HfO₂(001) (monoclinic, aminated, 3.8 bridging NH₂ + 3.8 bridging OH per nm²), surface N atom (bonded to 2 H and Hf, and to Sn of the adsorbate; 0.5 Å above the adsorbate-free surface's top heavy atom) beside reacted Sn(NMe2)4 (turned into C8H25N4Sn (with H from the slab, on Hf and N)), adsorbate coverage of 0.95 per nm² by r2SCAN on r2SCAN+rVV10 geometries (remark: the surface is metastable, as it has a lower form; other products may be lower) => Bader atomic charge q(N) in the electronic ground state -1.38 e, final-state Bader charge of N, including the core-hole charge -1.30 e
GaN, In(Ga)-Liᵢ pair, charge +1, atom: N with 1 Li at 1.89 Å, 3 Ga at 1.97 to 1.99 Å and 1 In at 2.12 Å, 1.9 Å from the defect by r²SCAN => ground-state q_Bader(N) -1.65 e, shift in the QTAIM atomic charge of N from its value in the defect-free crystal -0.04 e
h-BN, Si(B)-Vac(B) pair, defect charge 0, lattice constants taken from experiment by r²SCAN => Bader charge of one N atom 3.9 Å from the defect center -2.23 e, Bader charge of one B atom 3.9 Å from the defect center 2.21 e
p(2×2) asymmetric-dimer reconstruction of clean Si(100), N atom (bonded to 2 H and C, and to Si of the surface) of intact adsorbed EtNH2, adsorbate coverage of 0.85 per nm² by r2SCAN on r2SCAN+rVV10 geometries => Bader atomic charge q(N) in the electronic ground state -1.37 e, final-state Bader charge of N, including the core-hole charge -1.52 e, number of electrons gained by the adsorbate on core-hole formation from Bader analysis, which overestimates the charge transfer 0.25
bare β-Si3N4(10-10), surface N atom (bonded to 3 Si; 2.0 Å below the adsorbate-free surface's top heavy atom; N-Si 1.73 to 1.78 Å; one of 2 alike) beside reacted WF6 (split into F4W (on N) and 2 × F (on Si)), coverage 0.76 per nm² by r2SCAN on r2SCAN+rVV10 geometries (remark: other products may be lower) => Bader atomic charge q(N) in the electronic ground state -2.31 e, final-state Bader charge of N, including the core-hole charge -1.74 e
AlN(101̄0) with one OH on each surface Al atom and one H on each surface N atom, N atom (in C8H25HfN4; bonded to H, 2 C and Hf) of reacted Hf(NMe2)4 (split into C6H18HfN3 (on O) and C2H7N (with H from the slab, with no bond to the surface)), adsorbate coverage of 1.08 per nm² by r2SCAN on r2SCAN+rVV10 geometries (remark: the surface is metastable, as it has a lower form; other products may be lower) => Bader atomic charge q(N) in the electronic ground state -1.14 e, final-state Bader charge of N, including the core-hole charge -1.17 e, number of electrons gained by the adsorbate on core-hole formation from Bader analysis, which overestimates the charge transfer 0.09
OH-terminated m-ZrO₂(001) (7.5 bridging OH nm⁻²), N atom (in C8H24N4Ta; bonded to 2 C and Ta; one of 2 alike) of the adsorbed product of the step O-H* + Ta(NMe2)5 → O-Ta(NMe2)4* + HNMe2, adsorbate coverage of 0.93 per nm² by r2SCAN on r2SCAN+rVV10 geometries (remark: the product may have lower forms) => Bader atomic charge q(N) in the electronic ground state -1.24 e, final-state Bader charge of N, including the core-hole charge -1.18 e, number of electrons gained by the adsorbate on core-hole formation from Bader analysis, which overestimates the charge transfer 0.23, range (max − min) of N 1s shifts over like atoms in the initial-state approximation 0.09 eV
sinoite (Si₂N₂O), P(Si)-P(Si) pair, charge state -2 by r²SCAN => Bader charge of one N atom 3.7 Å from the defect center -2.32 e, Bader charge of one N atom 4.1 Å from the defect center -2.25 e, Bader charge of one N atom 4.5 Å from the defect center -2.30 e, Bader charge of one Si atom 4.7 Å from the defect center 3.08 e
pristine Ir(111), N atom (in C2H6N; bonded to 2 C, and to 2 Ir of the surface) of the adsorbed product of the step Ti(NMe2)4 → Ti(NMe2)3* + NMe2*, adsorbate coverage of 0.98 per nm² by r2SCAN on r2SCAN+rVV10 geometries (remark: the product may have lower forms) => Bader atomic charge q(N) in the electronic ground state -1.01 e, final-state Bader charge of N, including the core-hole charge -1.10 e, number of electrons gained by the adsorbate on core-hole formation from Bader analysis, which overestimates the charge transfer 0.78